Simulation summary

compound; symmetry; system; method; remark; defect formation energy [eV]
Ni2CuInSb (nickel copper indium antimonide); P3m1, no. 156; neutral carbon interstitial, 30-atom supercell, elemental reference states; GGA-PBEsol; doubtful; 2.86
SnGePAs; Cm, no. 8; neutral germanium monovacancy, 36-atom supercell, elemental reference states; MACE-MPA-0 (machine-learned potential); -; 0.96
TiH (titanium hydride); Fm-3m, no. 225; neutral native hydrogen interstitial, in the hydrogen-rich limit, using a cell of 54 atoms; rev-vdW-DF2; doubtful: it includes the strain energy of another functional's geometry; -0.37
SnGeSi2C4; Pm; neutral Ge-on-Sn antisite, 32-atom cell, from the pure elements; GGA-PBEsol; -; -1.36
ordered Ge0.8Si0.2; Imma, no. 74; neutral native silicon interstitial, in the silicon-rich limit, using a cell of 30 atoms; RPBE; doubtful: it includes the strain energy of another functional's geometry; 3.85
Ba3CaRu2O9; P-3m1; neutral Ba vacancy (site 1 of 2), 30-atom cell, from the pure elements; r²SCAN; doubtful: it includes the strain energy of another functional's geometry; 7.24
CuAu-ordered GaAlAs2; P-4m2; neutral Al-on-Ga antisite, 32-atom cell, from the pure elements; PET-OMat-S+D3(BJ) (machine-learned potential); -; -0.24
Cs3ScV2O8 (cesium scandium vanadium oxide); P-3m1, no. 164; neutral oxygen monovacancy (4-fold site), 28-atom supercell, elemental reference states; vdW-DF-cx; doubtful: it includes the strain energy of another functional's geometry; 5.71
ordered Cd0.5Zn0.5S; R3m, no. 160; neutral sulfur monovacancy (next to 4 Zn), 32-atom supercell, elemental reference states; GGA-PBEsol; doubtful; 3.66
IrO2; P42/mnm; neutral Ir vacancy, 24-atom cell, O-rich; vdW-DF-cx; doubtful: it includes the strain energy of another functional's geometry; 0.41
SiGe; R3m; neutral Ge vacancy (next to 1 Ge and 3 Si), 32-atom cell, Ge-rich; GGA-PBE; doubtful; 2.96
ScAlO3 (scandium aluminum oxide); R3c, no. 161; neutral aluminum monovacancy, 40-atom supercell, elemental reference states; GGA-PBE; -; 11.64